Q: What does HISS + one-dimensional multiphonon theory with HSE06 coupling give for a complex of a C interstitial and substitutional Te in diamond cubic Si (net spin 1 μB at charge +1 and 0 μB at charge 0) (remark: other routes probably dominate; such values missed their lab check badly, and real capture can be far faster)?
A: The direct multiphonon capture cross-section at 300 K (electron capture at charge +1) is 9e-19 cm².

Q: What does r2SCAN + one-dimensional multiphonon theory with HSE06 coupling give for Hg incorporated on the Ti sublattice in antiferrodistortive SrTiO3 (net spin 1 μB at charge +1 and 0 μB at charge 0, in a metastable form at charge +1) (remark: one charge is never the lowest (negative U); depends on the cell's size; may include a distortion of the host itself; such values missed their lab check badly, and real capture can be far faster)?
A: The direct multiphonon capture cross-section at 300 K (hole capture at charge 0) is 4.7e-15 cm².

Q: What does r2SCAN + one-dimensional multiphonon theory with HSE06 coupling give for a complex of P incorporated on the N sublattice and Ca incorporated on the Ga sublattice in α-GaN (net spin 1 μB at charge +2 and 0 μB at charge +1, in a metastable form at charge +1) (remark: it has rearranged away from the named sites; one charge is never the lowest (negative U); such values missed their lab check badly, and real capture can be far faster)?
A: The direct multiphonon capture cross-section at 300 K (hole capture at charge +1) is 2.9e-17 cm².

Task: estimate the HISS + one-dimensional multiphonon theory with HSE06 coupling result for a complex of a N vacancy and C incorporated on the Si sublattice in β-Si3N4 in #176 (on the N site with 3 Si neighbours at a mean 1.73 Å, net spin 0 μB at charge +3 and 1 μB at charge +2) (remark: one charge is never the lowest (negative U); the carrier changes its orbital on the way; from an extrapolated curve; other routes probably dominate; such values missed their lab check badly, and real capture can be far faster).
Answer: direct multiphonon capture cross-section at 300 K (electron capture at charge +3) 2.5e-23 cm²

Task: estimate the HSE06 + one-dimensional multiphonon theory result for a complex of Cl incorporated on the C sublattice and a C-on-Si antisite in 4H-SiC (on the hexagonal site of C and the quasi-cubic site of Si, net spin 1 μB at charge 0 and 0 μB at charge -1) (remark: the same atoms are lower as another defect; depends on the cell's size; such values missed their lab check badly, and real capture can be far faster).
Answer: direct multiphonon capture cross-section at 300 K (electron capture at charge 0) 1.2e-14 cm², direct multiphonon capture cross-section at 150 K (electron capture at charge 0) 1.8e-14 cm², direct multiphonon capture cross-section at 450 K (electron capture at charge 0) 9.9e-15 cm², direct multiphonon capture coefficient at 300 K (electron capture at charge 0) 2.4e-07 cm³/s and activation energy of the capture cross-section near 300 K (electron capture at charge 0) -0.01 eV

Q: What does HSE06 + one-dimensional multiphonon theory give for a complex of a H interstitial and W incorporated on the Hf sublattice in m-HfO2 (net spin 2 μB at charge -1 and 1 μB at charge -2, in a metastable form at charge -1) (remark: such values missed their lab check badly, and real capture can be far faster)?
A: The direct multiphonon capture cross-section at 300 K (electron capture at charge -1) is 1.7e-18 cm², the direct multiphonon capture cross-section at 150 K (electron capture at charge -1) is 2.2e-19 cm², the direct multiphonon capture cross-section at 450 K (electron capture at charge -1) is 4.7e-18 cm², the direct multiphonon capture coefficient at 300 K (electron capture at charge -1) is 1.6e-11 cm³/s and the activation energy of the capture cross-section near 300 K (electron capture at charge -1) is 0.07 eV.

Q: What does DD-r2SCAN + one-dimensional multiphonon theory with HSE06 coupling give for Ni incorporated on the Sn sublattice in rutile SnO2 in #136 (net spin 0 μB at charge 0 and 1 μB at charge -1, in a metastable form at charge -1) (remark: a lower electronic state was found; from an extrapolated curve; depends on where the coupling is taken; such values missed their lab check badly, and real capture can be far faster)?
A: The direct multiphonon capture cross-section at 300 K (electron capture at charge 0) is 3.2e-21 cm².

Task: estimate the r2SCAN + one-dimensional multiphonon theory with HSE06 coupling result for La incorporated on the Al sublattice in sapphire (Al2O3) (net spin 1 μB at charge +1 and 0 μB at charge 0) (remark: from an extrapolated curve; near or past the s-wave limit, so it only shows fast capture; such values missed their lab check badly, and real capture can be far faster).
Answer: direct multiphonon capture cross-section at 300 K (hole capture at charge 0) 6.7e-15 cm²

Task: estimate the DD-r2SCAN + one-dimensional multiphonon theory with HSE06 coupling result for Se on O's site in β-Ga2O3 in C2/m (on the O site with 4 Ga neighbours at a mean 2.01 Å, net spin 0 μB at charge +6 and 1 μB at charge +5) (remark: it has rearranged away from the named sites; one charge is never the lowest (negative U); an unsure charge correction; from an extrapolated curve; other routes probably dominate; such values missed their lab check badly, and real capture can be far faster).
Answer: direct multiphonon capture cross-section at 300 K (electron capture at charge +6) 9.7e-18 cm²